We ran PBEsol+D3 on Al5PAs4 (space group Cm) (remark: doubtful) and found that its conduction-band effective mass is 0.31 m_0.
When Ga4TeSe2S (space group P2/m) is calculated with GLLB-SC (remark: doubtful), the conduction-band effective mass is 0.34 m_0.
We ran DFT-PBE on monoclinic Zn3SSeTe (space group Cm) and found that its conduction-band effective mass is 0.10 m_0.
We ran rev-vdW-DF2 on GeSb2Se2Te2 (space group R3m) (remark: doubtful: the gap is so narrow that the bands may be inverted) and found that its conduction-band effective mass is 0.13 m_0.
We ran DFT-PBE on Y2ScAlN4 (space group Cm) and found that its conduction-band effective mass is 0.38 m_0.
When KYF$_4$ (space group R-3m, No. 166) is calculated with r²SCAN+SOC, the conduction-band effective mass is 0.57 m_0.
We ran DFT-PBEsol on Na$_4$Mg$_2$Se$_3$S (space group Fmm2, No. 42) and found that its conduction-band effective mass is 0.25 m_0.
When a sheet of SnGeSe2 (space group Pmc21) (3 layers) is calculated with DFT (LDA), the conduction-band effective mass is 0.45 m_0.
We ran GLLB-SC on GeSn2N4 (space group Pm) and found that its conduction-band effective mass is 0.17 m_0.
When Sn$_4$P$_4$IBr$_3$ (space group P1, No. 1) is calculated with rev-vdW-DF2, the conduction-band effective mass is 0.33 m_0.
When Ga2ScAs3 (space group Cm) is calculated with DFT-PBE, the conduction-band effective mass is 0.07 m_0.
When K$_8$Ag$_2$Au$_2$Bi$_3$Sb (space group Cm, No. 8) is calculated with DFT-PBE, the conduction-band effective mass is 0.22 m_0.
When MgZnSi$_2$O$_6$ (space group R3, No. 146) is calculated with DFT-r2SCAN, the conduction-band effective mass is 0.40 m_0.
We ran PBE+D3(BJ) on a nanosheet of Ga$_2$SeS (space group P6$_3$mc, No. 186) (2-layer slab) and found that its conduction-band effective mass is 0.18 m_0.
We ran DFT-PBEsol on Al$_3$In$_2$P$_3$Sb$_2$ (space group Cm, No. 8) (remark: doubtful) and found that its conduction-band effective mass is 0.10 m_0.
We ran DFT (LDA) on GaBAl$_6$P$_8$ (space group P1, No. 1) (remark: doubtful) and found that its conduction-band effective mass is 0.43 m_0.